1. TaSSe, 2D sheet, keeping the MoSSe lattice: LDA (remark: doubtful) vacuum work function 5.54 eV
2. CuO (cupric oxide), 2D sheet: GGA-PBE vacuum work function 5.01 eV
3. SnTaSSe3, 2D sheet: revPBE vacuum work function 5.18 eV
4. CuS, sheet, on the lattice of FeS: LDA vacuum work function 6.35 eV
5. ReMoS4, 2D sheet: PBE+SOC vacuum work function 4.52 eV
6. Ta2NaS4, 2D sheet: PBE+SOC vacuum work function 5.68 eV
7. ReMoSe4, 2D sheet, in-plane εxx = εyy = +0.5%: GGA-PBEsol vacuum work function 4.34 eV
8. SnHfSe4, 2D sheet, uniaxial Δa/a0 = +2% at fixed transverse dimensions, with a the shortest lattice vector: LDA vacuum work function 6.26 eV
9. WReTe4, 2D sheet: GGA-PBEsol vacuum work function 4.30 eV
10. SbVTe4, sheet, +3% uniaxial strain in its plane, at right angles to a shortest lattice vector, other dimensions held: GGA-PBE vacuum work function 5.11 eV
11. TiMoSe3Te, sheet: optB88-vdW (remark: doubtful) vacuum work function 5.83 eV
12. MoTaS2Se2, 2D sheet: GGA-PBEsol vacuum work function 5.64 eV
13. SnSTe, 2D sheet: PW91+SOC (remark: doubtful) vacuum work function 5.06 eV
14. Nb2PdS6, 2D sheet, in-plane εxx = εyy = -2%: rev-vdW-DF2 vacuum work function 5.81 eV
15. VSSe, 2D sheet: GGA-PBEsol (remark: doubtful) vacuum work function 5.47 eV
16. Ta2CS2 (tantalum carbosulfide), 2D sheet: r²SCAN vacuum work function 5.53 eV
17. HfZrSn2Se8, sheet, +1.2% uniaxial strain in its plane, at right angles to a shortest lattice vector: GGA-PBE (remark: doubtful) vacuum work function 5.78 eV
18. TiSSe, 2D sheet: r²SCAN vacuum work function 5.49 eV
19. GaNaSSe, 2D sheet: HSEsol (remark: doubtful: this k-mesh is coarse for a metal) vacuum work function 5.26 eV
20. SeMoO6, sheet: HSEsol (remark: doubtful) vacuum work function 9.61 eV
21. WMoO6, sheet, +1% biaxial strain in its plane: GGA-PBEsol (remark: doubtful) vacuum work function 8.44 eV
22. ZrSnS2Se2, 2D sheet: GGA-PBEsol (remark: doubtful) vacuum work function 5.96 eV
23. SnTiSSe3, 2D sheet, uniaxial Δa/a0 = +2% at fixed transverse dimensions, with a the shortest lattice vector: LDA vacuum work function 5.68 eV
24. CuTe (copper monotelluride), 2D sheet, in-plane εxx = εyy = +4.5%: GGA-PBE vacuum work function 4.86 eV
25. CrMnS2Br2, 2D sheet, keeping the CoCrS2Br2 lattice: r²SCAN (remark: doubtful) vacuum work function 5.28 eV
26. Mo3Nb2VS12, sheet: MS2 vacuum work function 6.13 eV
27. NbHfS4, 2D sheet, in-plane εxx = εyy = +1%: LDA vacuum work function 5.66 eV
28. TaS2, sheet, on the lattice of TaSe2: GGA-PBE vacuum work function 5.11 eV
29. ordered TiSTe0.75Se0.25, 2D sheet, in-plane εxx = εyy = +1.2%: GGA-PBEsol vacuum work function 4.84 eV
30. WNbS4, 2D sheet, in-plane εxx = εyy = +2%: GGA-PBE vacuum work function 5.96 eV
31. VAsBr, 2D sheet: HSEsol (remark: doubtful: this k-mesh is coarse for a metal) vacuum work function 5.24 eV
32. VTe2 (vanadium ditelluride), 2D sheet, keeping the CrTe2 lattice: RPBE vacuum work function 4.55 eV